DFT results

Q: What does r2SCAN+rVV10 give for V<sub>3</sub>Ge(100) (Pm-3n)/GeSe(100) (Pnma) (remark: this method failed a lab check: work of separation)?
A: The separation work is 2.25 J/m^2.

Q: What does r2SCAN+rVV10 give for P-3m1 La2O2S(01-11) on Pbam Bi2Al4O9(001)?
A: The separation work is 0.42 J/m^2, the smallest cross-interface atomic separation is 2.72 Å and the interface dipole Δ is 0.21 eV.

Task: estimate the r2SCAN+rVV10 result for In(101)/Al-terminated Ti<sub>2</sub>AlN(0001).
Answer: ideal work of separation (W<sub>sep</sub>) 1.45 J/m^2, work of adhesion W<sub>ad</sub> (at most 2γ_metal) 1.03 J/m^2, contact angle θ 0 ° and equilibrium interfacial distance d<sub>0</sub> 2.50 Å

Q: What does r2SCAN+rVV10 give for Ag(001)/Ti-terminated Ti<sub>2</sub>GaC(0001)?
A: The ideal work of separation (W<sub>sep</sub>) is 3.10 J/m^2, the work of adhesion W<sub>ad</sub> (at most 2γ_metal) is 2.59 J/m^2, the contact angle θ is 0 ° and the equilibrium interfacial distance d<sub>0</sub> is 2.29 Å.